Cs3Ag2CaCl9 [P-3m1] | r²SCAN+rVV10 | orbital-resolved DOS at EF for Ag 4d (eV⁻¹ per Ag atom) 0.82 | orbital-resolved DOS at EF for Ca 3d (eV⁻¹ per Ca atom) 0.072 | orbital-resolved DOS at EF for Cl 3p (eV⁻¹ per Cl atom) 0.32
AlGaPtSc [C2/m] | DFT-r2SCAN | V/N 17 Å³/atom
IrV3Hf2 [R-3m] | DFT-r2SCAN | theoretical electronic band gap 0.0 eV
AuTi10Sb5 [I422] | DFT-r2SCAN | electronic density of states N(EF) with SO coupling 0.65 per eV per atom